First-principles data

compound	symmetry	case	method	remark	result
diamond cubic silicon	Fd-3m	aluminum on a lattice site neighboring an interstitial iron atom, charge 0, spin 3/2, about Cs symmetry, nucleus: Si with 4 Si at 2.32 to 2.39 Å and 1 Fe at 2.50 Å, 2.5 Å from the atom with the most spin	HSE06	-	net spin on the atom (in its Voronoi cell) 0.004 electrons; net s spin on the atom (in its PAW sphere) -0.002 electrons; net d spin on the atom (in its PAW sphere) 0.003 electrons
4H-silicon carbide	P6_3mc	boron on the carbon site neighboring the carbon self-interstitial, 4H polytype, charge 0, spin 1/2, on the quasi-cubic site of C, about Cs symmetry, nucleus: C with 1 B at 1.39 Å and 2 Si at 1.77 Å, with the most spin	r2SCAN on HSE06 geometries	this charge is never the stable one	net spin on the atom (in its Voronoi cell) 0.460 electrons
monoclinic hafnium oxide	P2_1/c	indium on the hafnium site neighboring the oxygen vacancy, charge +2, spin 1/2, on the O site with 3 Hf at a mean 2.08 Å, about C1 symmetry, nucleus: Hf with 7 O at 2.03 to 2.23 Å, 2.19 Å from the atom with the most spin	r2SCAN on HSE06 geometries	-	net spin on the atom (in its Voronoi cell) -0.010 electrons